Ir<sub>4</sub>NbV<sub>3</sub> in I4/mmm by DFT (r2SCAN) (remark: without LO-TO splitting) → highest zone-center phonon 272 cm⁻¹
BiLi<sub>2</sub>O<sub>6</sub>Ta in R3, (0001) biaxial strain, ε = +0.5% by DFT (PBEsol) (remark: without LO-TO splitting) → highest zone-center phonon 767 cm⁻¹
Ga2Al3P4As in Imm2, at 4 GPa by GFN1-xTB (tight binding) (remark: without LO-TO splitting) → highest zone-center phonon 442 cm⁻¹
Hg<sub>3</sub>S<sub>5</sub>Zn<sub>2</sub> in Imm2 by DFT (r2SCAN) (remark: without LO-TO splitting) → highest zone-center phonon 311 cm⁻¹
HfPtSe<sub>6</sub>Sn in R3, (0001) biaxial strain, ε = +2.4% by PET-OMat-S+D3(BJ) (machine-learned potential) (remark: without LO-TO splitting) → highest zone-center phonon 212 cm⁻¹
SnSi8C in R3m by PET-OMat-S (machine-learned potential) (remark: without LO-TO splitting) → highest zone-center phonon 724 cm⁻¹
PbAgO2 in P4/mmm by hybrid DFT (HSE06) (remark: without LO-TO splitting) → highest zone-center phonon 528 cm⁻¹
L12 NbRu<sub>3</sub>, +1% uniaxial strain parallel to [001] by hybrid DFT (HSE06) (remark: without LO-TO splitting) → highest zone-center phonon 200 cm⁻¹